Within r²SCAN+D4, the (100) surface plane of KLiMgO₂ (space group C2/m) (9.3 Å film) is found to have a CBM depth below vacuum of 1.27 eV. A thin film exposing the (100) face of NiRb₂Sb₂ (about 7 Å thick (on the ordered crystal's own axes), with As for the outermost Sb) was studied in PBEsol, where its CBM depth below vacuum equals 1.21 eV. The (101̄0) surface plane of Al₂AsInP₂ (space group P6₃mc) (3.5 Å film) was studied in PBEsol, where its CBM depth below vacuum equals 3.28 eV. Within HSE06, the (100) surface plane of AcAsOZn (space group P4/nmm) (8.3 Å film) is found to have a CBM depth below vacuum of 2.22 eV. Within r²SCAN, the (100) surface of Pb2SnSe3 (space group Cmmm) (9.1 Å film) is found to have a CBM depth below vacuum of 3.64 eV. The (010) surface plane of CaF₆Mn (space group C2/m) (8.6 Å film) was studied in LDA, where its CBM depth below vacuum equals 6.68 eV. Within r²SCAN, the (001) surface plane of LiO₆Si₂Ti (space group C2/c) (9.9 Å film) is found to have a CBM depth below vacuum of 4.81 eV. A sheet of ZrSn3Se8 (space group P2/m) (1 layer) was studied in HSE06+D3, where its CBM depth below vacuum equals 5.65 eV. A 2D sheet of Cd₂Cl₆Mg was studied in MS1, where its CBM depth below vacuum equals 3.38 eV. The (110) surface of In3As2Sb (space group Cmc21) (13.0 Å film) was studied in r²SCAN, where its CBM depth below vacuum equals 4.07 eV. Within sX-LDA, the (11-20) surface of MgCuP (space group P63mc) (11.8 Å film) is found to have a CBM depth below vacuum of 3.18 eV. A 2D sheet of AlCdCl₄ (space group P1̄) (2 layers) was studied in HSE06+D3, where its CBM depth below vacuum equals 3.12 eV. The (100) surface plane of Hg₃SSe₂ (space group Cmc2₁) (6.4 Å film) was studied in PBEsol, where its CBM depth below vacuum equals 4.49 eV. Within EV93, a 2D sheet of Br₂HLa (space group P6₃/mmc) (1 layer) is found to have a CBM depth below vacuum of 3.03 eV. Within vdW-DF2, the (112̄0) surface plane of FrScSe₂ (space group P6₃/mmc) (4.0 Å film) is found to have a CBM depth below vacuum of 2.73 eV. Within HSE06, the (112̄0) surface plane of LiPSr (space group P6̄m2) (6.4 Å film) is found to have a CBM depth below vacuum of 2.75 eV. The (100) surface plane of germanium(IV) oxide (space group Pnma) (4.8 Å film) was studied in r²SCAN, where its CBM depth below vacuum equals 4.48 eV. Within r²SCAN, the (001) surface of K2TiBr4I2 (space group C2/m) (12.5 Å film) is found to have a CBM depth below vacuum of 4.74 eV. The (010) surface of SrNiF4 (space group Cmc21) (21.5 Å film) was studied in PBEsol (remark: not the ground state), where its CBM depth below vacuum equals 4.76 eV. Within HISS, the (112̄0) surface plane of CaHPZn (space group P6₃mc) (7.9 Å film) is found to have a CBM depth below vacuum of 2.28 eV. A 2D sheet of Sb₆Se₄Te₅ (space group C2/m) (2 layers) was studied in rVV10, where its CBM depth below vacuum equals 4.95 eV. The (100) surface plane of GaIn₂P₂Sb (space group I4̄m2) (4.2 Å film) was studied in HSE06, where its CBM depth below vacuum equals 3.66 eV. Within HSE06, a sheet of HfSnPtS6 (space group P312) (4 layers) is found to have a CBM depth below vacuum of 4.82 eV. The (001) surface plane of H₄N₂Sr (space group I4₁/amd) (8.2 Å film) was studied in HSE06, where its CBM depth below vacuum equals 1.31 eV. The (112̄0) surface plane of Ag₂BiPSr₂ (space group P3m1) (4.6 Å film) was studied in N12, where its CBM depth below vacuum equals 2.25 eV. Within HSE06, a thin film exposing the (112̄0) face of Ga₄N₃P (about 8 Å thick (on the ordered crystal's own axes)) (remark: doubtful: this k-mesh is coarse for a metal) is found to have a CBM depth below vacuum of 3.95 eV. The (110) surface plane of magnesium germanium nitride (space group I4̄2d) (10.0 Å film) was studied in rev-vdW-DF2, where its CBM depth below vacuum equals 3.68 eV. Within HSE03, the (100) surface of Ba2CdB2O6 (space group C2/m) (4.2 Å film) is found to have a CBM depth below vacuum of 1.37 eV. A 2D sheet of I₆Li₂Se (space group R3̄) (1 layer) was studied in MS0, where its CBM depth below vacuum equals 4.39 eV. A 2D sheet of Ga₂In₂Se₃Te (space group Pm) (3 layers) was studied in HISS (remark: doubtful), where its CBM depth below vacuum equals 4.68 eV. The (111) surface plane of cubic cesium hexabromohafnate (18.7 Å film) was studied in PBEsol, where its CBM depth below vacuum equals 2.98 eV. Measurements on ZrO2 (phase not stated) find an electron affinity of 2.4 eV. Within LDA, the (110) surface of ZrO2 (space group Pca21) (10.9 Å film) is found to have a CBM depth below vacuum of 2.58 eV.